When the (010) surface of In2GaP2As (space group Imm2) (6.1 Å film) is calculated with HSE06@PBE, the ionization potential is 5.28 eV.
We ran PBE on tetragonal lithium potassium fluoride (LiKF2) (space group I-42d) and found that its static dielectric constant is 8.4.
When Ga replacing Si (site 4 of 5) in rhombohedral Ge3Si5 (space group R3m) (on 1 of 20 sublattice sites) is calculated with PBE, the lattice constant a is 3.949 Å, the lattice constant c is 38.80 Å, the mean distance from the doped site to its 4 nearest neighbours is 2.428 Å and the change in volume per atom is 0.697 %.
We ran PBEsol on Cu replacing Pt in cubic Mo6PtAl intermetallic (space group Pm-3) (on 1 of 4 sublattice sites) and found that its substitution energy is 1.38 eV.
When a neutral vacant Hg site in CsCl-type LiHg (space group Pm-3m) (simulation box of 32 atoms) is calculated with SCAN, the density of states within about 0.4 eV of the Fermi level is 0.307 states/eV per atom.
We ran PBEsol on a neutral vacant Rb site in rhombohedral rubidium yttrium sulfide (RbYS2) (space group R-3m) (28-atom cell, μi = μi(pure element)) (remark: doubtful: it includes the strain energy of another functional's geometry) and found that its formation energy is 3.22 eV.
We ran PBEsol on monoclinic Zr2GeSi3O12 (space group P2) and found that its transverse speed of sound in a polycrystal is 2.813 km/s and its elastic Debye temperature is 376.8 K.
When a half-Heusler ScPdSb(110) slab (6.7 Å thick) is calculated with PBEsol (remark: doubtful), the work function is 4.04 eV.